Simulation summary

Se1 Te4 Zn5 (space group I-4m2) / HSE / calculated direct gap E_g,dir: 2.038 eV
Pb1 Te7 Zn6 (space group R3m), at the lattice parameters of PbCd6Te7 / GGA-PBEsol / average nearest-neighbor distance: 2.816 Å / ⟨d_NN⟩ (Zn site, 4-fold coordination): 2.794 Å
Cr1 Pt1 (space group Pmma), -2% (001) biaxial strain / BEEF-vdW / magnetic moment: 0.00 μB per atom
C2 Cu1 K2 O6 (space group Fdd2), at a pressure of 9 GPa / AM05 / magnetic moment: 0.09 μB per atom
Cd1 Ce1 Zn1 (space group P-62m) / GGA-PBEsol / V/N: 21.8 Å³ per atom
MnPd2Ni (space group P4/mmm) / PBEsol+DMFT (remark: not the ground state) / maximum dynamically screened moment of a d shell in the paramagnetic state: 3.926 Bohr magnetons / max. instantaneous d moment: 4.022 Bohr magnetons
F2 O2 Pd1 (space group P-1) / DD-RSH-CAM / calculated E_g: 3.29 eV
Rb2CaSn2Se4 (space group C2/m) / SG4 (remark: doubtful) / harmonic mean of the directional hole effective masses: 0.520 mₑ